{"compound": "rutile TiO2", "system": "Os substitutional on Ti, charge +3, spin 1/2, about D2h symmetry, nucleus: Os with 6 O at 1.84 to 1.88 Å, part of the defect and with the most spin", "method": "hybrid DFT (HSE06)", "remark": "transition-metal guests' couplings missed their lab check; much of the isotropic part may be the PAW potential's error; the PAW potential made test molecules' isotropic parts too large; the orbital term is left out, and may be large; the isotropic part lacks core polarization; in a test radical the isotropic part was over 25% off the all-electron value", "principal ¹⁸⁹Os hyperfine value (smallest in size) [MHz]": -237, "principal ¹⁸⁹Os hyperfine value (middle in size) [MHz]": -244, "principal ¹⁸⁹Os hyperfine value (largest in size) [MHz]": -482}